Calculated properties

non-crystalline SiO<sub>2</sub> carrying 4.1 OH per nm² of surface, surface O atom (bonded to Si, and to Hf of the adsorbate; accepting an H bond from O; 0.6 Å below the adsorbate-free surface's top heavy atom) beside the adsorbed product of the step O-H* + O-Hf(NEtMe)3* → (O)2Hf(NEtMe)2* + HNEtMe (earlier: Hf(NEtMe)4 binds at O-H and loses NEtMe as HNEtMe), θ = 0.69 nm⁻² by HSE06 ΔSCF on r2SCAN+rVV10 geometries (remark: its lab check passed, but had no case like this; one small patch, and a learned potential made the glass; the surface is metastable, as it has a lower form; the product may have lower forms) → E<sub>B</sub>(O 1s) (adsorbate-free surface E<sub>vac</sub> = 0, calibrated to one experimental line) 537.14 eV, XPS chemical shift of O 1s from the substrate component -1.03 eV
non-crystalline Al<sub>2</sub>O<sub>3</sub> carrying 7.2 OH per nm² of surface, surface O atom (bonded to 2 Al, and to Al of the adsorbate; accepting an H bond from O; 1.3 Å below the adsorbate-free surface's top heavy atom) beside reacted Al(NMe2)3 (turned into C6H19AlN3 (with H from the slab, on Al and O)), θ = 0.90 nm⁻² by r2SCAN ΔSCF on r2SCAN+rVV10 geometries (remark: its lab check passed, but had no case like this; one small patch, and a learned potential made the glass; the surface is metastable, as it has a lower form; other products may be lower) → E<sub>B</sub>(O 1s) (adsorbate-free surface E<sub>vac</sub> = 0, calibrated to one experimental line) 536.17 eV, XPS chemical shift of O 1s from the substrate component 0.14 eV, initial-state contribution to the O 1s core-level shift relative to the substrate peak 0.12 eV, screening component of the substrate-referenced oxygen 1s binding-energy shift 0.02 eV
aminated monoclinic HfO2(001), with 3.8 bridging NH2 and 3.8 bridging OH per nm², surface O atom (bonded to H and 2 Hf, and to Hf of the adsorbate; donating an H bond to O; 0.9 Å below the adsorbate-free surface's top heavy atom) beside the adsorbed product of the step N-H* + Hf(NMe2)4 → N-Hf(NMe2)3* + HNMe2, coverage 0.95 per nm² by PBEsol ΔSCF on r2SCAN+rVV10 geometries (remark: its lab check passed, but had no case like this; the surface is metastable, as it has a lower form; the product may have lower forms) → E<sub>B</sub>(O 1s) (adsorbate-free surface E<sub>vac</sub> = 0, calibrated to one experimental line) 535.95 eV, XPS chemical shift of O 1s from the substrate component 1.14 eV
Ru(0001), with a quarter layer of O in hcp hollows (2×2), O atom (in OH; bonded to H, and to 2 Ru of the surface) of the adsorbed product of the step H2O → OH* + H* (H2O dissociates at a bond to H), coverage 0.99 per nm² by RPBE ΔSCF on r2SCAN+rVV10 geometries (remark: the product may have lower forms) → binding energy of the O 1s photoemission line (zero at the Fermi level, calibrated using one measured line) 530.84 eV